PBEsol ΔSCF on r2SCAN geometries run on zinc-blende GaAs in F-43m, C on As's site next to Sn on Ga's site, charge 0, atom: As with 3 Ga at 2.46 to 2.48 Å and 1 Sn at 2.64 Å, 2.6 Å from the defect (remark: such values missed their lab check; one k-point can split like atoms by about 0.3 eV) finished: As 3d core-electron binding energy shift (ΔCEBE) relative to the pristine lattice = 0.16 eV
HSE06 ΔSCF run on GaAs(110) with an overlayer of HfO₂, As atom (bonded to 3 Ga at 2.42 to 2.46 Å; 0.0 Å from the defect's centre; 0.7 Å into the GaAs from the interface) at an As dangling bond (backed by three Ga) (charge -1; 0.7 Å into the GaAs from the interface) in a stack (remark: atoms' shifts narrowly missed their lab check; one small model of the interface) finished: As 3d BE shift vs. the same atom without the defect = -1.28 eV